First-principles data

Crystal  Space group  Case  Method  Remark  Result
WMo  Cmmm  (010) surface, 8.9 Å film  vdW-DF  doubtful: it includes the strain energy of another functional's geometry  γ$_{surf}$ 2.94 J/m^2
Sb2SSeTe  P2_1/m  -  PBEsol  -  bulk modulus K 28 GPa